DSH predicts that a phosphorus-on-tellurium substitution (next to 6 Ca) in SrCa2Te3 [P-3m1] (x_P = 16.7%) has a calculated gap between filled and empty levels of 1.283 eV and a net spin moment of the cell of 1 μB. PET-MAD-S 1.6 (machine-learned potential) gives Y4InSeS2 [I-4m2] a shear modulus (Hill average) of 32.72 GPa, a Young's modulus (Hill average) of 84.94 GPa, a highest zone-centre vibration of the computed cell of 249.9 cm⁻¹, an energy of mixing from Y4InSe3 and Y4InS3 in the I4/mmm structure of 3.824 meV/atom, a Poisson's ratio (Hill average) of 0.298 and a longitudinal speed of sound in a polycrystal of 4.674 km/s. hybrid DFT (HSE06) gives the (100) facet of Sc4AsTe3 [I4/mmm] (5.7 Å thick layer) a calculated band gap of 0.00 eV. DFT (r2SCAN) gives the (100) surface of Fe2PdNi [I4/mmm] (3.6 Å film) a work function of 4.34 eV. hybrid DFT (HSE06) gives a neutral vacancy on the bismuth sublattice in MnPd6Bi [P4/mmm] (32-site supercell) a density of states within about 0.4 eV of the Fermi level of 0.463 states/eV per atom, a spin polarisation near the Fermi level of -29.23 %, a net spin moment of the cell of 21.3 μB and a largest spin moment on one atom of 4.514 μB. HSE06+D3(BJ) gives a sheet of ZrNbSe4 [P2/m] (1 layer) a calculated band gap of 0.00 eV. HSE06+D3(BJ) gives a sheet of ZrVSe4 [P2/m] (1 layer) (remark: doubtful: it includes the strain energy of another functional's geometry) a formation energy of -0.96 eV/atom. PET-OMat-S (machine-learned potential) predicts that SrMg2PtSi [I4mm] has a shear modulus (Hill average) of 25.84 GPa, a Young's modulus (Hill average) of 67.33 GPa, an elastic constant C11 of 90.37 GPa, an elastic constant C12 of 27.90 GPa, an elastic constant C13 of 45.65 GPa and an elastic constant C33 of 98.53 GPa. TASK gives a neutral vacancy on the nickel sublattice (6-fold site) in AuNi5Te8 [I-4m2] (28-site supercell) a density of states within about 0.4 eV of the Fermi level of 0.588 states/eV per atom. DFT (PBEsol) gives a cobalt-on-copper substitution (6-fold site) in CaCu4P2 [R-3m] (sublattice concentration 1/16) a density of states within about 0.4 eV of the Fermi level of 0.312 states/eV per atom. DFT (PBEsol) gives the (110) surface of PdNiSb [F-43m] (4.1 Å film) a density of states within about 0.2 eV of the Fermi level of 0.802 states/eV per atom. DFT (PBEsol) predicts that Se substituting for Br in Cs2SnBr2Cl4 [I4/mmm] (1 in 8) has a net spin moment of the cell of 1 μB and a largest spin moment on one atom of 0.483 μB. DFT (r2SCAN) gives the (11-20) surface of Ga3PSb2 [P3m1] (8.3 Å film) an electron affinity of 3.98 eV. DFT (r2SCAN) gives a neutral vacancy on the iridium sublattice in MgIrCu2 [P4/mmm] (32-site supercell) a mean outward shift of the defect site's first shell of neighbours of -0.012 Å and a largest shift of a host atom of 0.078 Å. r2SCAN+D3(BJ) predicts that a 2D sheet of Mo2Se3Te [C2/m] (layer number N = 1) has a formation energy of -0.53 eV/atom. SevenNet-0 (machine-learned potential) gives Sc2GeSe [P4/mmm] an elastic constant C44 of 14.59 GPa, a Poisson's ratio (Hill average) of 0.379, a longitudinal speed of sound in a polycrystal of 4.706 km/s, a transverse speed of sound in a polycrystal of 2.079 km/s and an elastic Debye temperature of 254.2 K. PET-MAD-S 1.6 (machine-learned potential) gives a bromine-on-selenium substitution (site 7 of 10) in ZrSnPt3Se10 [P3m1] (sublattice concentration 1/30) (remark: doubtful: it includes the strain energy of another functional's geometry) a substitution energy of 0.41 eV. DFT (PBEsol) gives As substituting for O (next to 1 Ru) in layered perovskite Sr2RuO4 [I4/mmm] (1 in 20) a substitution energy of 5.74 eV. hybrid DFT (HSE06) gives a niobium-on-titanium substitution in ZrTiFe2 [P4/mmm] (sublattice concentration 1/8) a density of states within about 0.4 eV of the Fermi level of 0.201 states/eV per atom. DFT (r2SCAN) gives Zr4Ta2NbVGe4 [C2/m] a mean distance from Nb to its 8 nearest neighbours of 2.737 Å and a mean distance from V to its 8 nearest neighbours of 2.708 Å. DFT (r2SCAN) predicts that a neutral vacancy on the strontium sublattice in Sr2MgPoO6 [C2/m] (30-site supercell) has a mean outward shift of the defect site's first shell of neighbours of 0.226 Å and a largest shift of a host atom of 0.255 Å. DFT (PBEsol) predicts that a neutral ruthenium-on-zinc antisite defect in RuPdZnGa [F-43m] (32-atom supercell, referenced to the pure elements) has a formation energy of 2.04 eV. r2SCAN+rVV10 predicts that a 2D sheet of PbSnTe2 [Amm2] (2-layer slab) has a hole mass (harmonic mean over directions) of 0.119 m_e. PET-OMat-S (machine-learned potential) predicts that Ag3AuIn8 [P422] has a bulk modulus of 53 GPa. r2SCAN+SOC gives the (100) facet of Ca2Rh [I4/mcm] (10.4 Å thick layer) a density of states within about 0.2 eV of the Fermi level of 0.515 states/eV per atom. AM05 gives Se substituting for O in Mg2SiO4 [I-42d] (1 in 24) a calculated widest gap near the Fermi level of 3.061 eV and a calculated gap between filled and empty levels of 3.061 eV. Measurements on undoped Mg2SiO4 (forsterite, Pnma) find a band gap of 8.7 eV (300 K, normal-incidence specular reflectance). DFT (r2SCAN) predicts that the (010) surface of HfW2RuO8 [Cmm2] (6.9 Å film) has a work function of 4.89 eV. PET-OMat-S (machine-learned potential) gives the (10-10) facet of Hf6GeAs2 [P-62m] (18.7 Å thick layer) a surface energy of 1.45 J/m2. MACE-MPA-0 (machine-learned potential) gives Sc2Ni2Si [C2/c] a volume of 15.4 Å³/atom. HISS predicts that Pd2GeSi [P4mm] has a density of states within about 0.2 eV of the Fermi level of 0.202 states/eV per atom and a mean Fermi velocity of 9.138 10⁵ m/s. DFT (PBEsol) predicts that a zinc-on-manganese substitution in Ni2In-type MnCoGe (sublattice concentration 1/12) has a density of states within about 0.4 eV of the Fermi level of 0.779 states/eV per atom, a spin polarisation near the Fermi level of -12.59 %, a net spin moment of the cell of 31.48 μB and a largest spin moment on one atom of 2.694 μB. DFT (PBEsol) gives the (101) facet of Ti3FeRh2 [P4/mmm] (11.2 Å thick layer) a density of states within about 0.2 eV of the Fermi level of 0.831 states/eV per atom.